Computed values

AlB [P63/mmc] was studied in r2SCANh, where its E$_{form}$ equals 0.01 eV atom⁻¹.
Na4HgP2 [R-3m] was studied in r2SCAN+rVV10, where its E$_{form}$ equals -0.45 eV atom⁻¹.
Within r²SCAN, CaTiB$_2$O$_6$ [R$\bar{3}$] is found to have an E$_{form}$ of -3.04 eV atom⁻¹.
Within r²SCAN, BaSrTi2O6 [Pmm2] is found to have an E$_{form}$ of -3.42 eV atom⁻¹.